{"formula": "Ti4RhAg", "sg": "P4/mmm", "xc": "r2SCAN", "density of states N(E) averaged over approximately E_F ± 0.2 eV [states/eV per atom]": 0.549, "direction-averaged Drude plasma frequency [eV]": 3.393, "intraband plasma energy for polarisation parallel to the basal plane [eV]": 3.698, "unscreened plasma frequency along c [eV]": 2.678, "(ρλ)_avg over directions [10⁻¹⁶ Ω m²]": 16.38, "basal-plane ρλ [10⁻¹⁶ Ω m²]": 13.74}
{"formula": "SrIr2As2", "sg": "I4/mmm", "xc": "PBEsol", "formation enthalpy [eV/atom]": -0.60}
{"formula": "Na2H2S", "sg": "C2/c", "xc": "B1WC", "calculated min. direct gap [eV]": 4.849}
{"formula": "Si7C", "sg": "I-42m", "xc": "r2SCAN", "second-order elastic constant C33 [GPa]": 202.0, "second-order elastic constant C44 [GPa]": 102.6, "ν_H": 0.208, "estimated Vickers hardness (empirical correlation) [GPa]": 12.85, "longitudinal wave velocity of the polycrystalline aggregate [km/s]": 9.553, "polycrystalline transverse sound velocity [km/s]": 5.803}
{"formula": "BaNiO3", "sg": "P63mc", "case": "+2.4% [1-100] uniaxial strain, lateral dimensions fixed", "xc": "HISS+SOC", "remark": "doubtful: the cells may differ in a second way, such as a distortion that only some of them made, so their differences needn't come from the stated change", "calculated bandgap [eV]": 3.68}
{"formula": "Ti6ZnGa", "sg": "Pm-3", "xc": "PET-OMAD-S (machine-learned potential)", "formation enthalpy [eV/atom]": -0.24}
{"formula": "SrAg2Se2", "sg": "P-3m1", "xc": "HSE06", "calculated min. direct gap [eV]": 1.490}
{"formula": "In2Ga3P4As", "sg": "R3m", "xc": "r²SCAN-L", "electron band mass [m_0]": 0.08}
{"formula": "InGa3S4Te2", "sg": "P1", "xc": "PBEsol", "mean electronic dielectric constant ε_∞": 7.547, "directionally averaged long-wavelength refractive index": 2.747}
{"formula": "ZnGeSe3", "sg": "R-3", "xc": "MACE-MPA-0 (machine-learned potential)", "polycrystalline shear modulus in the Voigt-Reuss-Hill approximation [GPa]": 9.08, "E_Hill [GPa]": 24.52, "second-order elastic constant C11 [GPa]": 90.40, "second-order elastic constant C12 [GPa]": 49.02, "second-order elastic constant C13 [GPa]": 8.47, "second-order elastic constant C33 [GPa]": 19.42}
{"formula": "Hf5VPd4", "sg": "Cmmm", "xc": "r2SCAN", "mean Hf–neighbor distance (8 nearest neighbors) [angstrom]": 2.903}
{"formula": "TiMo2Ru3", "sg": "P4/mmm", "xc": "HSE06", "density of states N(E) averaged over approximately E_F ± 0.2 eV [states/eV per atom]": 0.685}
{"formula": "CdHfN2", "sg": "R-3m", "xc": "MACE-MPA-0 (machine-learned potential)", "volume [A^3/atom]": 12.9}
{"formula": "Ba2ZrPbO6", "sg": "Fm-3m", "case": "+1% [111] uniaxial strain, lateral dimensions fixed", "xc": "PBEsol", "calculated min. direct gap [eV]": 2.304}
{"formula": "NbCoSi", "sg": "F-43m", "xc": "r2SCAN", "lowest zone-center optical phonon frequency (negative if imaginary) [cm-1]": 288.1, "mean phonon thermal conductivity κ_ph at a temperature of 300 K [W/m·K]": 39.12, "direction-averaged lattice contribution to the thermal conductivity at 300 K with every element isotopically pure [W/m·K]": 39.34}
{"formula": "BeMg2ZnSeTe3", "sg": "Amm2", "xc": "PBEsol", "calculated bandgap [eV]": 1.24}